Mg1 P1 Rh5 (space group No. 123), same cell size and shape as MgPt5P by MS-B86bl -> mean density of states in a window of roughly ±0.2 eV centred on E_F 0.947 states/eV per atom
Ir1 Ni2 Sc4 Zn1 (space group No. 166) by vdW-DF-C09 -> mean density of states in a window of roughly ±0.2 eV centred on E_F 0.626 states/eV per atom